First-principles data

At the r2SCAN+rVV10 level, a self-trapped hole in AgCdInS3 in Cm (remark: no self-trapped carrier was found) shows a trapping energy of 0.00 eV.
At the HSE06 hybrid DFT level, interstitial Y in La3YO6 in R-3 (remark: further charges may be stable) shows a transition level above valence band (+3/+2) of 4.08 eV, a transition level below conduction band (+3/+2) of 1.31 eV, a transition level above valence band (+2/+1) of 4.91 eV and a transition level below conduction band (+2/+1) of 0.47 eV.
According to HSE06 hybrid DFT, the vacancy-lithium pair (V_Ge–Liᵢ) in germanium (Ge) (remark: the atom fills the vacancy) has a net spin moment (charge -2) of 1 μB and a net spin moment (charge -3) of 0 μB.
According to r2SCAN meta-GGA, the (010) surface of ScAlGe in Cmcm (Sc termination above Ge) has a work function of 2.9 eV.
At the r2SCAN+rVV10 on a learned potential's paths level, lanthanum vacancy migration in lanthanum tritelluride (LaTe₃) in Cmcm (path: the easiest that leads in all three directions) shows a migration barrier in all three directions of 5.13 eV.
According to r2SCAN with HSE06 band edges, S vacancy in SrSnS3 in Pnma (site 4c at 0.35 0.25 0.5, in the growth that favours it most) has a formation energy with Fermi level at valence band top (charge +2) of -0.96 eV and a formation energy with Fermi level at valence band top (charge 0) of 1.47 eV.
According to r2SCAN meta-GGA, a chemically disordered alloy of Y₅Si₀.₇₅In₂.₂₅ in P6₃/mcm has a formation energy of -0.6 eV per atom.
According to r2SCAN meta-GGA, the (101) surface of La2Ni2Zn in Immm (ending in half a plane of Zn over La) has a work function of 2.6 eV.
According to r2SCAN meta-GGA, the (010) surface of H-type La2Si2O7 in P-1 (ending in half a plane of O over O) has an outer atoms move out from slab middle (O) of -0.11 Å.
At the r2SCAN on a learned potential's paths level, N migration by the vacancy mechanism in GaAl3N4 in Cm (charge: -3, path: the easiest that leads in all three directions) shows a migration barrier in all three directions of 3.39 eV.
According to r2SCAN meta-GGA, the (10-10) surface of HoAgSn in P6₃mc (a half layer of Ho termination above AgSn) has a tensile surface stress averaged over directions of -0.7 N/m.
According to HSE06 hybrid DFT, a substitutional fluorine impurity at the oxygen site (F_O) in beta-magnesium pyrovanadate (Wyckoff 2i, at 0.13 0.46 0.79 in direct coordinates) has a zero phonon line (hole capture at charge 0) of 2.47 eV, a relaxation energy (hole capture at charge 0) of 1.34 eV, a mean phonon energy (hole capture at charge 0) of 78 meV, a lower bound on the Huang Rhys factor (hole capture at charge 0) of 17.2, a classical barrier to nonradiative capture (hole capture at charge 0) of 0.24 eV and an emission peak if radiative (hole capture at charge 0) of 1.13 eV.